| crystal | space group | method | remark | E − E(P31m order, 67% unlike pairs) [meV/atom] |
|---|---|---|---|---|
| Zn3SiGe2C3S3 | P31c | rSCAN | doubtful: it includes the strain energy of another functional's geometry | 2.553 |